Computed values

HSE gives LaPdNiSb₂ [#129] a density of states within about 0.2 eV of the Fermi level of 0.315 states/eV per atom. GGA-PBEsol gives a (001) slab of Sb₄Se₃Te₃ [#71] (film thickness 10.8 Å) (remark: doubtful) a density of states within about 0.2 eV of the Fermi level of 0.424 states/eV per atom. GGA-PBEsol gives In₅N₂PAs₂ [#160] a density of states within about 0.2 eV of the Fermi level of 0.087 states/eV per atom. HISS predicts that a (100) slab of In₅N₂P₂Sb [#119] (film thickness 7.8 Å) has a density of states within about 0.2 eV of the Fermi level of 0.093 states/eV per atom. DFT-LDA gives Ti₄Mo₃ [#12] a density of states within about 0.2 eV of the Fermi level of 1.336 states/eV per atom. r²SCAN predicts that the (110) surface of Ta5W4 [I4/mmm] (20.5 Å film) has a density of states within about 0.2 eV of the Fermi level of 0.781 states/eV per atom. HISS gives a (110) slab of CuInSn [#216] (film thickness 17.8 Å) (remark: doubtful) a density of states within about 0.2 eV of the Fermi level of 0.257 states/eV per atom. r²SCAN predicts that BaPd₂Ge [#166] has a density of states within about 0.2 eV of the Fermi level of 0.572 states/eV per atom and a mean Fermi velocity of 5.890 10⁵ m/s. MVS predicts that a (110) slab of TiNbPdZn [#99] (film thickness 4.0 Å) (remark: doubtful) has a density of states within about 0.2 eV of the Fermi level of 0.921 states/eV per atom. DFT-LDA gives a (101) slab of Ti₅Rh₄Pd [#123] (film thickness 11.5 Å) a density of states within about 0.2 eV of the Fermi level of 1.008 states/eV per atom. HSE predicts that the (010) surface of Ba2Zn2Al [C2/m] (9.9 Å film) has a density of states within about 0.2 eV of the Fermi level of 0.492 states/eV per atom. r²SCAN gives a (101̄0) slab of FePt₅ [#189] (film thickness 12.4 Å) a density of states within about 0.2 eV of the Fermi level of 0.874 states/eV per atom, a spin polarisation near the Fermi level of -32.48 % and a largest spin moment on one atom of 3.583 μB. HSE predicts that the (101) surface of Au5Ag4Ge [P4/mmm] (8.6 Å film) has a density of states within about 0.2 eV of the Fermi level of 0.259 states/eV per atom. HSEsol gives a (100) film of Fe2Co3Ni2 (about 8 Å thick (on the ordered crystal's own axes), with Ru for the outermost Fe) a density of states within about 0.2 eV of the Fermi level of 0.284 states/eV per atom, a spin polarisation near the Fermi level of -33.39 % and a largest spin moment on one atom of 3.217 μB. MS-B86bl gives a (010) slab of CaMg₂Cu₂ [#12] (film thickness 8.1 Å) a density of states within about 0.2 eV of the Fermi level of 0.496 states/eV per atom. GGA-PBEsol predicts that a (001) slab of TaNbC₂ [#141] (film thickness 4.4 Å) has a density of states within about 0.2 eV of the Fermi level of 0.357 states/eV per atom. DFT-LDA predicts that a (100) slab of Y₂AuSi₂ [#127] (film thickness 10.2 Å) has a density of states within about 0.2 eV of the Fermi level of 0.564 states/eV per atom. HSE predicts that the (11-20) surface of PdPtGe [P3m1] (8.1 Å film) (remark: doubtful) has a density of states within about 0.2 eV of the Fermi level of 0.332 states/eV per atom. DFT-LDA gives a (010)-cut slab of Pt₂B (around 8 angstroms thick, outermost platinum swapped out for nickel) a density of states within about 0.2 eV of the Fermi level of 0.505 states/eV per atom. GGA-PBEsol predicts that a (010) film of Ti5In (about 12 Å thick) has a density of states within about 0.2 eV of the Fermi level of 1.645 states/eV per atom. optPBE-vdW gives a (101) slab of CaTaGe [#129] (film thickness 10.8 Å) a density of states within about 0.2 eV of the Fermi level of 0.687 states/eV per atom. GGA-PBEsol predicts that a (010) slab of Ti₄TaMn [#12] (film thickness 4.4 Å) has a density of states within about 0.2 eV of the Fermi level of 1.547 states/eV per atom. HISS gives a (010) slab of Fe₂Pt₂Pd₅ [#12] (film thickness 7.6 Å) (remark: doubtful: the cells may be in different spin or electronic states, so their differences needn't come from the stated change) a density of states within about 0.2 eV of the Fermi level of 0.351 states/eV per atom, a spin polarisation near the Fermi level of -40.71 % and a largest spin moment on one atom of 3.620 μB. GGA-PBEsol gives a (101̄0)-cut slab of VIrGa (with a thickness of about 12 Å, orientation given in the ordered crystal's own axes) a density of states within about 0.2 eV of the Fermi level of 0.856 states/eV per atom.